First-principles data

When rhombohedral CS₁₄ (space group R3̄m, no. 166) is calculated with r2SCAN+rVV10, the mean C Bader volume is 17.0 Å3 and the mean S Bader volume is 26.0 Å3.
We ran r2SCAN on hexagonal CdPd₂Gd (space group P6₃/mmc, no. 194) and found that its mean Gd Bader volume is 17.7 Å3, its mean Pd Bader volume is 21.8 Å3 and its mean Cd Bader volume is 20.0 Å3.
We ran r2SCAN on cementite-type Pd₃Si and found that its mean Pd Bader volume is 16.2 Å3 and its mean Si Bader volume is 9.4 Å3.
We ran r2SCAN+U on NiRuF5 (space group C2/c) and found that its mean Ni Bader volume is 10.3 Å3, its mean Ru Bader volume is 13.1 Å3 and its mean F Bader volume is 14.3 Å3.
When tetragonal Cu₃MgCa₂As₄ (space group P4̄m2, no. 115) is calculated with r2SCAN, the mean Ca Bader volume is 14.2 Å3, the mean Mg Bader volume is 6.1 Å3, the mean Cu Bader volume is 15.2 Å3 and the mean As Bader volume is 26.6 Å3.
We ran r2SCAN on monoclinic PtNi₃Ge₄ (space group Pm, no. 6) and found that its mean Ni Bader volume is 12.0 Å3, its mean Pt Bader volume is 19.0 Å3 and its mean Ge Bader volume is 14.5 Å3.
When orthorhombic Pd₉Co₄Ti₁₁ (space group Cmmm, no. 65) is calculated with r2SCAN, the mean Ti Bader volume is 10.1 Å3, the mean Co Bader volume is 14.8 Å3 and the mean Pd Bader volume is 20.0 Å3.
When TlSnBr5 (space group C2/c) is calculated with r2SCAN+rVV10, the mean Tl Bader volume is 32.9 Å3, the mean Sn Bader volume is 14.9 Å3 and the mean Br Bader volume is 36.7 Å3.
We ran r2SCAN on tetragonal ZrMgY₂O (space group P4/mmm, no. 123) and found that its mean Y Bader volume is 20.4 Å3, its mean Mg Bader volume is 14.2 Å3, its mean Zr Bader volume is 37.6 Å3 and its mean O Bader volume is 12.3 Å3.
When cubic Co₄Cu₃BiO₁₂ (space group Im3̄, no. 204) is calculated with r2SCAN+U, the mean Bi Bader volume is 14.0 Å3, the mean Cu Bader volume is 8.5 Å3, the mean Co Bader volume is 7.0 Å3 and the mean O Bader volume is 9.7 Å3.
We ran r2SCAN+U on tetragonal SnCu₃O₄ (space group I4̄2m, no. 121) and found that its mean Cu Bader volume is 12.5 Å3, its mean Sn Bader volume is 12.9 Å3 and its mean O Bader volume is 13.0 Å3.
When C26H29HgNO3 (space group P1) is calculated with r2SCAN+rVV10, the mean N Bader volume is 10.3 Å3, the mean H Bader volume is 6.6 Å3, the mean Hg Bader volume is 26.7 Å3, the mean C Bader volume is 9.8 Å3 and the mean O Bader volume is 14.1 Å3.
We ran r2SCAN on Co8Al (space group I4/mmm) and found that its mean Co Bader volume is 11.8 Å3 and its mean Al Bader volume is 5.7 Å3.
When C4H4N2OS (space group P21/c) is calculated with r2SCAN+rVV10, the mean C Bader volume is 8.2 Å3, the mean H Bader volume is 4.3 Å3, the mean O Bader volume is 17.4 Å3, the mean N Bader volume is 13.3 Å3 and the mean S Bader volume is 32.0 Å3.
We ran r2SCAN on tetragonal PtRu₂Ta (space group P4/mmm, no. 123) and found that its mean Ta Bader volume is 11.9 Å3, its mean Ru Bader volume is 14.8 Å3 and its mean Pt Bader volume is 17.4 Å3.
When monoclinic V₃NiZn₂O₈ (space group C2, no. 5) is calculated with r2SCAN+U, the mean Zn Bader volume is 10.6 Å3, the mean Ni Bader volume is 8.6 Å3, the mean V Bader volume is 7.4 Å3 and the mean O Bader volume is 11.8 Å3.
We ran r2SCAN on rhombohedral NbTiBa₂S₆ (space group R3̄m, no. 166) and found that its mean Ba Bader volume is 26.4 Å3, its mean Ti Bader volume is 8.9 Å3, its mean Nb Bader volume is 11.9 Å3 and its mean S Bader volume is 26.5 Å3.
We ran r2SCAN+rVV10 on monoclinic RaSn₂O₄H₂ (space group P2₁/m, no. 11) and found that its mean Ra Bader volume is 29.1 Å3, its mean Sn Bader volume is 25.5 Å3, its mean O Bader volume is 16.5 Å3 and its mean H Bader volume is 2.6 Å3.
When tetragonal SnRh₅Ge (space group P4/mmm, no. 123) is calculated with r2SCAN, the mean Rh Bader volume is 16.2 Å3, the mean Sn Bader volume is 14.2 Å3 and the mean Ge Bader volume is 12.0 Å3.
When triclinic MnN (space group P1̄, no. 2) is calculated with r2SCAN, the mean Mn Bader volume is 9.9 Å3 and the mean N Bader volume is 12.7 Å3.
We ran r2SCAN+rVV10 on Ca4CdSe5 (space group R-3m) and found that its mean Ca Bader volume is 13.7 Å3, its mean Cd Bader volume is 18.0 Å3 and its mean Se Bader volume is 35.7 Å3.
When Li2HfS3 (space group C2/m) is calculated with r2SCAN, the mean Li Bader volume is 3.7 Å3, the mean Hf Bader volume is 12.0 Å3 and the mean S Bader volume is 29.1 Å3.
We ran r2SCAN+rVV10 on monoclinic RbSiAsS₄ (space group P2₁/m, no. 11) and found that its mean Rb Bader volume is 28.2 Å3, its mean Si Bader volume is 5.6 Å3, its mean As Bader volume is 18.7 Å3 and its mean S Bader volume is 31.7 Å3.
We ran r2SCAN on RbNaSnF6 (space group P-31c) and found that its mean Rb Bader volume is 27.7 Å3, its mean Na Bader volume is 8.3 Å3, its mean Sn Bader volume is 9.3 Å3 and its mean F Bader volume is 18.0 Å3.
When MgAgAu14 (space group P4/mmm) is calculated with r2SCAN, the mean Mg Bader volume is 5.6 Å3, the mean Ag Bader volume is 15.0 Å3 and the mean Au Bader volume is 18.5 Å3.
We ran r2SCAN on triclinic CdThP₂O₈ (space group P1̄, no. 2) and found that its mean Cd Bader volume is 13.9 Å3, its mean Th Bader volume is 16.5 Å3, its mean P Bader volume is 2.7 Å3 and its mean O Bader volume is 13.3 Å3.
When trigonal Mn₂Cr (space group P3̄m1, no. 164) is calculated with r2SCAN, the mean Cr Bader volume is 14.4 Å3 and the mean Mn Bader volume is 14.6 Å3.
When Ca3La3Sn4 (space group Amm2) is calculated with r2SCAN, the mean Ca Bader volume is 17.3 Å3, the mean La Bader volume is 32.2 Å3 and the mean Sn Bader volume is 44.1 Å3.
We ran r2SCAN on orthorhombic CuTb₂Ge₆ (space group Amm2, no. 38) and found that its mean Tb Bader volume is 17.3 Å3, its mean Cu Bader volume is 13.9 Å3 and its mean Ge Bader volume is 21.1 Å3.
When Na2Li3CuO4 (space group C2/m) is calculated with r2SCAN, the mean Na Bader volume is 8.7 Å3, the mean Li Bader volume is 3.2 Å3, the mean Cu Bader volume is 13.9 Å3 and the mean O Bader volume is 17.1 Å3.
When orthorhombic MnLa₂C₄ (space group Ibam, no. 72) is calculated with r2SCAN, the mean La Bader volume is 21.0 Å3, the mean Mn Bader volume is 12.6 Å3 and the mean C Bader volume is 13.9 Å3.
We ran r2SCAN on tetragonal Ru₂NiZrB (space group P4/mmm, no. 123) and found that its mean Zr Bader volume is 12.7 Å3, its mean Ni Bader volume is 12.3 Å3, its mean Ru Bader volume is 17.0 Å3 and its mean B Bader volume is 6.8 Å3.